First-principles data

YScO₂ (R3̄m), vanadium incorporated on the Sc sublattice, 1 out of 7 by TM -> largest spin moment on one atom 1.638 μB
Ag4Al3 (Immm), (100) surface, 7.6 Å film by MACE-MPA-0 (machine-learned potential) -> surface energy 0.88 J/m2
BiTaO₄ (bismuth tantalate) (P1̄), Ru incorporated on the Ta sublattice (site 1 of 2), 1 out of 4 by BLYP -> net spin moment of the cell 3 μB
KLaTi₂O₆ (C2/m), neutral O vacancy (2-fold site), relative to the pure elements, supercell of 30 atoms by r2SCAN -> formation energy 6.08 eV